Relaxed structures from a DFT study of these cases:
- an O vacancy with added 2 F near the interface of monoclinic HfO2(001) on amorphous SiO2
- an O vacancy near the interface of monoclinic HfO2(001) on amorphous SiO2

They can include metastable forms and reference structures, such as a clean host or a free molecule. Learned potentials proposed many of the starting structures, and made any amorphous part.

A periodic cell (F2Hf50O177Si39, charge +3, net moment 1 μB), relaxed in r2SCAN:
268
Lattice="11.4649 0 0 0.1224 11.5557 0 0 0 26.6217" pbc="T T T"
O 0.526 4.075 0.049
O 10.504 1.834 0.112
O 2.846 8.644 0.081
O 7.941 8.833 0.137
O 3.421 11.311 0.062
O 1.151 6.74 0.204
O 6.177 4.163 0.298
O 2.771 2.274 0.502
O 9.643 5.289 0.523
O 0.553 9.327 0.464
O 7.369 0.325 0.667
O 5.436 7.027 0.742
Hf 5.472 11.391 0.809
Hf 3.525 6.776 0.927
Hf 9.987 8.981 0.982
Hf 0.8 2.233 1.203
Hf 7.787 4.463 1.234
Hf 9.22 0.767 1.434
Hf 4.739 3.206 1.357
Hf 2.355 10.076 1.534
Hf 0.135 5.569 1.567
O 3.616 4.89 1.744
Hf 6.831 7.943 1.672
O 1.176 0.301 1.78
O 8.295 2.622 1.786
O 5.896 9.7 1.913
O 10.641 7.341 2.014
O 5.507 1.424 2.343
O 10.158 10.663 2.43
O 0.92 3.748 2.546
O 7.752 6.135 2.46
O 3.282 8.365 2.563
O 10.792 1.718 2.732
O 8.624 8.644 2.741
O 3.921 10.986 2.664
O 6.316 3.987 2.821
O 1.687 6.256 2.818
O 3.576 2.832 3.22
O 10.324 5.085 3.22
O 8.133 0.511 3.258
O 1.253 9.721 3.28
O 5.886 7.548 3.494
Hf 7.159 2.263 3.684
Hf 2.64 4.6 3.682
Hf 9.508 6.945 3.716
Hf 4.848 9.317 3.724
Hf 0.344 11.538 3.669
Hf 3.981 1.038 4.022
Hf 10.875 3.337 4.148
Hf 1.782 7.907 4.128
Hf 8.678 10.272 4.109
Hf 6.335 5.659 4.165
O 1.96 0.758 4.407
O 8.872 2.99 4.515
O 4.338 5.359 4.483
O 6.668 9.983 4.484
O 11.239 7.529 4.583
O 5.872 1.287 5.033
O 1.328 3.609 5.097
O 8.232 5.901 5.116
O 10.56 10.525 5.08
O 3.659 8.219 5.157
O 11.166 1.441 5.34
O 4.366 10.701 5.309
O 6.618 3.752 5.391
O 2.079 6.056 5.415
O 8.967 8.368 5.394
O 3.611 2.018 5.911
O 10.515 4.371 5.948
O 1.377 8.955 5.931
O 8.287 11.319 5.921
O 5.973 6.588 6.051
Hf 1.608 1.72 6.281
Hf 8.499 4.027 6.342
Hf 6.288 10.951 6.28
Hf 3.95 6.337 6.366
Hf 10.869 8.601 6.352
Hf 9.915 0.393 6.724
Hf 5.333 2.73 6.719
Hf 3.128 9.628 6.729
Hf 0.795 5.04 6.768
Hf 7.713 7.332 6.783
O 4.381 4.51 7.143
O 2.147 11.419 7.053
O 9.025 2.227 7.195
O 6.778 9.143 7.152
O 11.348 6.84 7.255
O 6.234 1.029 7.683
O 1.664 3.336 7.712
O 10.902 10.255 7.696
O 8.596 5.644 7.755
O 4.03 7.943 7.767
O 4.794 10.51 7.899
O 0.112 1.264 7.953
O 7.044 3.599 7.991
O 2.466 5.898 8.05
O 9.371 8.177 8.069
O 8.807 0.027 8.534
O 2.029 9.273 8.535
O 4.304 2.415 8.562
O 11.147 4.675 8.604
O 6.684 7.026 8.677
Hf 7.905 1.837 8.923
Hf 5.7 8.806 8.935
Hf 1.112 11.08 8.864
Hf 3.348 4.185 8.967
Hf 10.249 6.485 9.05
Hf 4.722 0.556 9.284
Hf 0.133 2.872 9.339
Hf 7.132 5.19 9.397
Hf 2.542 7.522 9.432
Hf 9.38 9.806 9.394
O 2.703 0.259 9.674
O 5.133 4.904 9.826
O 7.423 9.445 9.871
O 9.639 2.311 9.982
O 0.569 7.045 9.959
O 6.594 0.782 10.318
O 2.006 3.096 10.293
O 9.002 5.32 10.349
O 11.277 10.067 10.266
O 4.433 7.713 10.37
O 0.454 0.985 10.524
O 7.33 3.27 10.532
O 5.094 10.253 10.456
O 2.88 5.524 10.66
O 9.742 7.843 10.773
O 4.306 1.582 11.083
O 11.235 3.841 11.234
O 2.206 8.755 11.179
O 8.981 10.99 11.152
Hf 2.325 1.283 11.463
O 6.809 6.111 11.494
Hf 9.184 3.65 11.586
Hf 4.798 5.879 11.613
Hf 0.232 8.119 11.703
Hf 7.047 10.461 11.667
Hf 10.578 0.212 11.816
Hf 6.117 2.189 11.838
Hf 4.044 9.265 11.909
Hf 1.518 4.548 12.007
F 6.08 8.593 12.097
F 3.02 11.031 12.227
Hf 8.504 7.011 12.387
O 5.046 3.924 12.455
O 11.093 9.903 12.466
O 1.518 6.712 12.567
O 8.327 9.121 12.664
O 2.548 2.89 12.806
O 7.245 0.7 12.912
O 9.674 1.718 12.909
O 9.342 5.085 13.043
O 4.013 7.504 13.013
O 0.804 0.616 13.069
O 7.636 3.112 13.053
O 5.38 10.695 13.067
O 10.584 7.117 13.25
O 3.274 5.194 13.382
O 4.816 1.769 13.577
Si 3.944 3.338 13.564
O 0.433 4.697 13.643
Si 2.727 6.717 13.649
Si 8.242 1.751 13.716
Si 10.62 5.591 13.971
Si 4.978 0.238 14.241
O 1.593 9.756 14.151
O 7.986 7.088 14.293
Si 0.833 11.23 14.386
O 10.723 10.911 14.752
O 3.745 11.326 14.935
O 3.813 3.446 15.131
O 2.265 7.347 15.059
O 8.16 1.71 15.324
O 6.044 0.326 15.429
O 10.4 5.391 15.549
Si 1.638 8.788 15.495
O 8.945 9.134 15.618
O 1.326 0.303 15.748
Si 8.168 7.71 15.785
O 0.094 8.72 15.949
Si 10.348 9.82 15.954
Si 6.834 1.445 16.292
Si 2.847 11.192 16.27
O 6.703 7.895 16.397
O 5.985 2.822 16.462
Si 4.569 3.628 16.539
O 2.562 9.605 16.55
O 4.719 5.222 16.73
O 8.954 6.859 16.934
Si 10.216 5.862 17.1
O 10.306 10.559 17.369
O 3.367 0.394 17.513
O 3.535 3.042 17.616
O 0.085 6.634 17.592
O 4.515 7.755 17.646
O 7.139 0.825 17.741
Si 6.024 8.355 17.784
O 6.268 9.942 17.845
Si 4.15 6.191 17.912
O 2.567 6.027 18.068
O 9.99 4.695 18.232
Si 3.072 1.726 18.414
O 1.5 1.74 18.737
Si 7.014 11.085 18.72
Si 1.172 6.408 18.773
Si 10.091 10.653 18.977
O 4.937 5.689 19.231
O 6.61 7.724 19.17
O 8.49 10.669 19.261
O 10.731 0.421 19.474
O 1.361 7.743 19.644
O 4.004 1.676 19.705
Si 10.694 4.412 19.71
O 0.636 5.215 19.716
O 10.787 9.4 19.736
Si 0.379 1.508 19.892
O 5.98 11.341 19.931
O 11.011 2.873 20.036
Si 6.106 6.454 20.041
O 7.354 5.484 20.318
Si 0.715 8.966 20.453
O 1.811 10.17 20.457
Si 4.84 0.756 20.726
O 9.777 4.923 20.942
O 1.183 1.035 21.242
O 5.852 1.702 21.545
O 5.43 6.828 21.479
Si 8.302 5.054 21.555
Si 2.194 11.263 21.607
O 3.805 11.545 21.602
O 5.208 4.185 21.98
O 0.436 8.571 22.012
O 7.744 3.627 22.154
Si 6.253 3.009 22.376
Si 5.01 5.692 22.55
O 8.254 6.229 22.706
O 1.697 10.621 23.042
O 3.518 5.801 23.102
Si 0.718 9.349 23.399
O 6.073 2.502 23.922
O 5.961 5.822 23.862
Si 7.343 6.607 24.006
O 10.787 9.82 24.065
O 7.022 8.164 24.319
O 10.078 0.708 24.356
O 11.201 2.99 24.41
O 1.703 4.647 24.366
O 8.254 10.387 24.505
O 3.54 1.426 24.569
Si 3.211 5.154 24.556
O 1.322 8.372 24.552
O 10.703 5.507 24.753
Si 9.766 10.778 24.826
Si 4.816 2.427 24.903
O 4.129 3.88 24.995
Si 0.318 4.356 25.051
Si 11.075 1.618 25.191
O 8.117 6.034 25.326
Si 7.259 9.406 25.329
O 1.112 1.065 25.648
O 3.422 6.219 25.703
Si 9.666 6.206 25.765
O 5.995 10.277 25.834
Si 2.744 1.093 25.935
O 10.126 7.715 26.018
Si 1.352 8.21 26.15
O 5.197 1.815 26.388
O 9.84 10.815 26.481

A periodic cell (F2Hf50O177Si39), relaxed in r2SCAN:
268
Lattice="11.4649 0 0 0.1224 11.5557 0 0 0 26.6217" pbc="T T T"
O 10.485 1.838 0.101
O 0.529 4.082 0.054
O 2.873 8.644 0.095
O 7.928 8.846 0.117
O 3.442 11.318 0.094
O 1.161 6.734 0.198
O 6.132 4.165 0.299
O 2.772 2.291 0.524
O 9.641 5.295 0.538
O 0.581 9.309 0.519
O 7.447 0.246 0.63
Hf 5.669 11.409 0.694
O 5.443 7.004 0.774
Hf 3.529 6.778 0.96
Hf 9.986 9.019 0.979
Hf 0.771 2.232 1.224
Hf 7.744 4.494 1.234
Hf 9.118 0.79 1.404
Hf 4.717 3.195 1.395
Hf 0.126 5.585 1.586
Hf 2.399 10.099 1.557
O 3.587 4.89 1.75
Hf 6.812 7.991 1.68
O 1.178 0.311 1.777
O 8.294 2.688 1.797
O 5.835 9.726 1.885
O 10.621 7.355 1.999
O 5.465 1.445 2.365
O 10.127 10.691 2.401
O 7.741 6.165 2.46
O 0.911 3.77 2.551
O 3.281 8.355 2.57
O 10.803 1.751 2.736
O 8.605 8.672 2.724
O 6.287 4.025 2.817
O 1.672 6.28 2.817
O 3.849 10.974 2.784
O 10.333 5.122 3.242
O 8.142 0.563 3.291
O 3.561 2.865 3.27
O 1.254 9.746 3.301
O 5.892 7.589 3.507
Hf 0.205 0.009 3.661
Hf 7.133 2.295 3.683
Hf 2.607 4.62 3.706
Hf 9.483 6.972 3.713
Hf 4.824 9.35 3.75
Hf 3.964 1.05 4.047
Hf 1.759 7.928 4.139
Hf 8.661 10.301 4.101
Hf 10.855 3.35 4.159
Hf 6.312 5.69 4.171
O 1.928 0.816 4.402
O 6.643 10.043 4.448
O 8.845 3.051 4.491
O 4.312 5.41 4.46
O 11.212 7.574 4.557
O 5.861 1.319 5.034
O 1.309 3.624 5.12
O 8.214 5.929 5.117
O 10.546 10.543 5.05
O 3.639 8.247 5.16
O 11.133 1.463 5.329
O 6.591 3.788 5.378
O 2.047 6.069 5.409
O 8.929 8.387 5.377
O 4.358 10.718 5.355
O 8.274 11.277 5.938
O 3.595 1.987 5.979
O 10.491 4.368 5.965
O 1.36 8.899 5.976
O 5.945 6.577 6.061
Hf 1.577 1.717 6.306
Hf 8.474 4.053 6.342
Hf 6.272 10.954 6.294
Hf 3.913 6.358 6.369
Hf 10.832 8.617 6.353
Hf 9.906 0.407 6.714
Hf 5.323 2.768 6.717
Hf 0.765 5.053 6.795
Hf 7.681 7.348 6.793
Hf 3.093 9.648 6.751
O 2.033 11.374 6.972
O 8.936 2.217 7.107
O 4.324 4.526 7.114
O 6.682 9.117 7.102
O 11.282 6.839 7.224
O 6.2 1.041 7.647
O 1.66 3.341 7.745
O 10.882 10.268 7.651
O 8.559 5.653 7.77
O 3.992 7.934 7.771
O 0.071 1.297 7.93
O 4.759 10.522 7.935
O 7.017 3.636 7.979
O 2.424 5.905 8.038
O 9.327 8.193 8.042
O 8.814 0.076 8.533
O 4.439 2.537 8.622
O 11.134 4.698 8.613
O 2.084 9.34 8.608
O 6.659 7.042 8.699
Hf 7.888 1.869 8.893
Hf 1.102 11.121 8.902
Hf 3.316 4.207 8.981
Hf 5.62 8.798 8.954
Hf 10.199 6.496 9.062
Hf 4.691 0.62 9.239
O 2.667 0.673 9.353
Hf 0.147 2.884 9.364
Hf 7.088 5.198 9.431
Hf 9.345 9.83 9.36
Hf 2.477 7.505 9.463
O 7.323 9.552 9.738
O 9.611 2.474 9.825
O 5.076 4.95 9.839
O 0.496 7.072 9.9
O 11.209 10.131 10.173
O 6.589 0.81 10.251
O 2.031 3.147 10.362
O 8.945 5.357 10.409
O 4.425 7.735 10.417
O 0.38 1.051 10.521
O 7.299 3.279 10.524
O 4.985 10.241 10.538
O 2.801 5.578 10.647
O 9.662 7.868 10.748
F 2.105 10.767 11.022
O 4.303 1.48 11.113
O 2.1 8.523 11.216
O 8.956 10.887 11.177
O 11.251 3.883 11.252
Hf 2.288 1.264 11.416
O 6.704 6.082 11.541
Hf 9.207 3.604 11.573
Hf 4.7 5.934 11.616
Hf 7.026 10.417 11.623
Hf 11.547 8.112 11.745
Hf 6.139 2.146 11.794
Hf 10.771 11.451 11.813
Hf 3.695 9.523 11.919
Hf 1.544 4.555 12.094
O 4.992 3.789 12.441
Hf 8.393 6.985 12.389
O 7.518 8.717 12.376
O 1.412 6.735 12.688
O 11.07 9.746 12.698
O 9.669 1.597 12.77
F 3.293 11.422 12.796
O 7.225 0.612 12.88
O 2.553 2.835 12.864
O 7.624 3.01 13.018
O 3.962 7.782 12.997
O 0.78 0.589 13.062
O 9.319 4.871 13.118
O 5.458 10.442 13.104
O 10.467 6.98 13.189
O 3.362 5.404 13.279
Si 4.026 3.038 13.542
Si 8.283 1.651 13.624
Si 2.737 6.868 13.608
O 4.859 1.574 13.662
O 0.429 4.638 13.704
Si 10.562 5.491 13.969
O 1.723 9.803 14.215
Si 5.207 11.551 14.268
O 8.085 6.915 14.378
Si 0.928 11.275 14.415
O 3.902 3.514 15.038
O 10.883 11.024 15.003
O 2.357 7.386 15.1
O 4.052 10.955 15.201
O 8.257 1.663 15.251
O 6.236 0.195 15.375
Si 1.654 8.785 15.514
O 8.991 9.144 15.492
O 1.625 0.417 15.646
O 10.383 5.347 15.573
Si 8.259 7.696 15.759
O 11.552 8.628 15.854
Si 10.396 9.78 15.944
Si 6.941 1.371 16.21
Si 2.945 11.107 16.341
O 6.029 2.718 16.383
O 6.806 7.891 16.416
Si 4.641 3.571 16.461
O 2.41 9.603 16.701
O 4.815 5.148 16.76
O 9.089 6.969 16.982
Si 10.272 5.876 17.094
O 10.294 10.323 17.448
O 3.578 2.955 17.499
O 3.4 0.306 17.631
O 0.199 6.567 17.556
O 4.599 7.704 17.638
O 7.242 0.795 17.691
Si 6.101 8.333 17.782
Si 4.24 6.138 17.913
O 6.312 9.924 17.872
O 2.661 5.971 18.119
O 10.009 4.736 18.258
Si 3.1 1.711 18.392
O 1.523 1.772 18.702
Si 7.059 11.096 18.702
Si 1.244 6.363 18.767
Si 10.107 10.585 19.02
O 5.022 5.658 19.243
O 6.671 7.715 19.186
O 8.508 10.677 19.323
O 10.777 0.382 19.401
O 1.385 7.717 19.622
O 4.005 1.762 19.713
Si 10.724 4.403 19.71
O 0.681 5.185 19.724
Si 0.398 1.49 19.839
O 10.793 9.383 19.87
O 5.991 11.416 19.871
O 11.01 2.845 19.993
Si 6.168 6.447 20.057
O 7.418 5.482 20.341
O 1.851 10.138 20.443
Si 0.765 8.923 20.475
Si 4.85 0.803 20.694
O 9.826 4.884 20.973
O 1.196 1.012 21.191
O 5.864 1.72 21.538
O 5.472 6.832 21.482
O 3.7 0.003 21.553
Si 8.35 5.034 21.583
Si 2.216 11.251 21.579
O 5.23 4.202 21.979
O 0.566 8.492 22.031
O 7.762 3.615 22.169
Si 6.26 3.018 22.39
Si 5.034 5.705 22.562
O 8.306 6.206 22.727
O 1.723 10.619 23.014
O 3.54 5.834 23.102
Si 0.752 9.34 23.398
O 6.063 2.501 23.922
O 5.996 5.825 23.859
O 10.775 9.813 23.937
Si 7.382 6.605 24.017
O 10.123 0.698 24.327
O 7.094 8.166 24.273
O 11.242 2.98 24.414
O 1.692 4.703 24.359
O 8.276 10.405 24.497
O 3.529 1.431 24.593
Si 3.208 5.186 24.56
O 1.334 8.414 24.591
O 10.685 5.49 24.761
Si 9.806 10.759 24.798
Si 4.802 2.439 24.91
O 4.119 3.892 24.935
Si 0.322 4.359 25.066
Si 11.088 1.607 25.204
O 8.121 6.022 25.345
Si 7.263 9.42 25.303
O 1.122 1.062 25.671
O 3.446 6.233 25.71
O 5.932 10.21 25.718
Si 9.674 6.212 25.789
Si 2.756 1.09 25.982
O 10.126 7.725 26.002
Si 1.374 8.22 26.191
O 5.208 1.832 26.379
O 9.973 10.761 26.417

A periodic cell (F2Hf50O177Si39), relaxed in r2SCAN:
268
Lattice="11.4649 0 0 0.1224 11.5557 0 0 0 26.6217" pbc="T T T"
O 10.486 1.838 0.1
O 0.529 4.082 0.053
O 2.873 8.644 0.095
O 7.928 8.846 0.117
O 3.442 11.317 0.095
O 1.162 6.733 0.198
O 6.13 4.165 0.298
O 2.772 2.291 0.523
O 9.642 5.295 0.54
O 0.582 9.309 0.518
O 7.447 0.247 0.629
Hf 5.67 11.409 0.693
O 5.443 7.004 0.774
Hf 3.53 6.778 0.959
Hf 9.986 9.019 0.978
Hf 0.771 2.232 1.224
Hf 7.742 4.495 1.232
Hf 9.118 0.79 1.403
Hf 4.717 3.195 1.394
Hf 0.127 5.585 1.586
Hf 2.399 10.099 1.557
O 3.587 4.889 1.749
Hf 6.813 7.992 1.68
O 1.178 0.311 1.777
O 8.294 2.689 1.795
O 5.836 9.727 1.885
O 10.621 7.355 1.999
O 5.465 1.445 2.364
O 10.127 10.691 2.401
O 7.741 6.165 2.46
O 0.911 3.77 2.55
O 3.281 8.356 2.57
O 10.803 1.751 2.736
O 8.606 8.672 2.724
O 6.286 4.025 2.816
O 1.673 6.28 2.817
O 3.849 10.974 2.784
O 10.334 5.122 3.243
O 8.142 0.564 3.291
O 3.561 2.865 3.27
O 1.254 9.746 3.301
O 5.893 7.59 3.507
Hf 0.205 0.009 3.661
Hf 7.133 2.295 3.682
Hf 2.607 4.62 3.706
Hf 9.484 6.972 3.712
Hf 4.824 9.351 3.75
Hf 3.965 1.05 4.046
Hf 1.759 7.928 4.138
Hf 8.662 10.302 4.1
Hf 10.855 3.35 4.158
Hf 6.313 5.69 4.17
O 1.928 0.816 4.402
O 6.643 10.043 4.448
O 8.845 3.051 4.49
O 4.312 5.41 4.459
O 11.212 7.575 4.557
O 5.861 1.32 5.034
O 10.547 10.543 5.05
O 1.309 3.624 5.12
O 8.214 5.929 5.116
O 3.64 8.248 5.16
O 11.134 1.463 5.329
O 6.591 3.788 5.377
O 2.047 6.069 5.409
O 8.93 8.387 5.376
O 4.358 10.718 5.355
O 8.274 11.278 5.937
O 3.595 1.987 5.978
O 10.491 4.368 5.965
O 1.36 8.9 5.976
O 5.945 6.578 6.06
Hf 1.577 1.717 6.306
Hf 8.474 4.053 6.341
Hf 6.273 10.954 6.294
Hf 3.913 6.359 6.369
Hf 10.832 8.617 6.353
Hf 9.906 0.407 6.714
Hf 5.323 2.768 6.716
Hf 0.765 5.053 6.794
Hf 7.681 7.349 6.792
Hf 3.093 9.648 6.751
O 2.033 11.374 6.972
O 8.936 2.217 7.106
O 4.324 4.526 7.114
O 6.683 9.117 7.102
O 11.282 6.84 7.223
O 6.2 1.041 7.646
O 1.66 3.341 7.745
O 10.882 10.269 7.651
O 8.559 5.654 7.769
O 3.992 7.934 7.771
O 0.071 1.297 7.93
O 4.76 10.523 7.935
O 7.017 3.636 7.979
O 2.424 5.906 8.037
O 9.327 8.194 8.042
O 8.814 0.077 8.533
O 4.439 2.537 8.621
O 11.135 4.699 8.612
O 2.085 9.341 8.608
O 6.66 7.043 8.698
Hf 7.888 1.87 8.893
Hf 1.102 11.121 8.902
Hf 3.316 4.207 8.98
Hf 5.62 8.799 8.954
Hf 10.199 6.497 9.062
Hf 4.691 0.621 9.238
O 2.667 0.674 9.353
Hf 0.147 2.884 9.363
Hf 7.088 5.199 9.43
Hf 9.345 9.83 9.36
Hf 2.477 7.505 9.462
O 7.323 9.553 9.738
O 9.611 2.474 9.824
O 5.077 4.95 9.838
O 0.496 7.072 9.9
O 11.209 10.132 10.173
O 6.589 0.811 10.25
O 2.031 3.148 10.362
O 8.945 5.357 10.409
O 4.425 7.736 10.416
O 0.38 1.051 10.521
O 7.3 3.279 10.523
O 4.985 10.241 10.538
O 2.801 5.579 10.647
O 9.662 7.868 10.748
F 2.105 10.768 11.022
O 4.303 1.481 11.113
O 2.1 8.523 11.216
O 8.956 10.887 11.178
O 11.251 3.883 11.252
Hf 2.288 1.265 11.416
O 6.705 6.083 11.541
Hf 9.207 3.604 11.572
Hf 4.701 5.935 11.615
Hf 7.026 10.417 11.623
Hf 11.547 8.111 11.745
Hf 6.139 2.147 11.793
Hf 10.772 11.451 11.813
Hf 3.694 9.524 11.92
Hf 1.544 4.556 12.094
O 4.993 3.79 12.44
Hf 8.393 6.986 12.39
O 7.518 8.718 12.376
O 1.412 6.735 12.687
O 11.071 9.746 12.697
O 9.668 1.597 12.77
F 3.293 11.423 12.796
O 7.225 0.613 12.879
O 2.554 2.836 12.865
O 7.624 3.01 13.017
O 3.961 7.783 12.996
O 0.78 0.589 13.063
O 9.319 4.871 13.117
O 5.457 10.443 13.104
O 10.467 6.98 13.19
O 3.362 5.405 13.278
Si 4.027 3.04 13.541
Si 8.283 1.651 13.624
Si 2.737 6.869 13.607
O 4.86 1.576 13.662
O 0.429 4.638 13.703
Si 10.562 5.491 13.969
O 1.723 9.803 14.215
Si 5.207 11.553 14.267
O 8.085 6.915 14.379
Si 0.927 11.275 14.416
O 3.905 3.519 15.037
O 10.881 11.023 15.001
O 2.356 7.385 15.099
O 4.05 10.961 15.201
O 8.257 1.663 15.251
O 6.236 0.194 15.374
Si 1.654 8.784 15.514
O 8.99 9.143 15.494
O 1.622 0.415 15.649
O 10.383 5.346 15.573
Si 8.259 7.694 15.761
O 11.553 8.63 15.856
Si 10.396 9.78 15.945
Si 6.942 1.37 16.21
Si 2.944 11.107 16.342
O 6.029 2.716 16.384
O 6.806 7.889 16.418
Si 4.641 3.57 16.461
O 2.413 9.601 16.701
O 4.817 5.145 16.765
O 9.09 6.967 16.983
Si 10.273 5.874 17.094
O 10.294 10.326 17.448
O 3.575 2.951 17.495
O 3.398 0.303 17.634
O 0.2 6.564 17.556
O 4.599 7.703 17.64
O 7.243 0.793 17.691
Si 6.101 8.332 17.783
Si 4.241 6.137 17.917
O 6.312 9.923 17.871
O 2.661 5.969 18.122
O 10.01 4.735 18.26
Si 3.099 1.709 18.392
O 1.521 1.771 18.703
Si 7.059 11.095 18.702
Si 1.244 6.363 18.769
Si 10.106 10.585 19.021
O 5.023 5.66 19.248
O 6.671 7.716 19.188
O 8.507 10.676 19.324
O 10.775 0.382 19.404
O 1.385 7.718 19.622
O 4.004 1.763 19.712
Si 10.724 4.403 19.712
O 0.68 5.186 19.726
Si 0.397 1.489 19.841
O 10.793 9.383 19.869
O 5.989 11.416 19.869
O 11.01 2.845 19.995
Si 6.169 6.448 20.06
O 7.42 5.484 20.343
O 1.85 10.138 20.442
Si 0.765 8.923 20.475
Si 4.849 0.804 20.692
O 9.827 4.884 20.975
O 1.196 1.011 21.192
O 5.864 1.721 21.537
O 5.474 6.833 21.485
O 3.7 0.003 21.551
Si 8.351 5.034 21.586
Si 2.216 11.251 21.579
O 5.23 4.202 21.978
O 0.566 8.492 22.031
O 7.762 3.614 22.17
Si 6.26 3.018 22.389
Si 5.034 5.706 22.563
O 8.306 6.203 22.732
O 1.724 10.618 23.014
O 3.541 5.834 23.101
Si 0.753 9.339 23.398
O 6.061 2.501 23.921
O 5.995 5.823 23.861
O 10.776 9.813 23.937
Si 7.381 6.603 24.02
O 10.123 0.698 24.326
O 7.093 8.165 24.275
O 11.246 2.979 24.412
O 1.69 4.71 24.358
O 8.276 10.404 24.496
O 3.528 1.43 24.593
Si 3.207 5.187 24.56
O 1.335 8.413 24.59
O 10.681 5.487 24.761
Si 9.806 10.759 24.797
Si 4.8 2.439 24.91
O 4.114 3.891 24.934
Si 0.322 4.359 25.066
Si 11.089 1.606 25.203
O 8.119 6.021 25.349
Si 7.263 9.42 25.303
O 1.122 1.058 25.67
O 3.448 6.233 25.709
O 5.932 10.21 25.718
Si 9.673 6.211 25.791
Si 2.755 1.088 25.982
O 10.126 7.723 26.002
Si 1.375 8.219 26.191
O 5.207 1.832 26.378
O 9.973 10.761 26.416
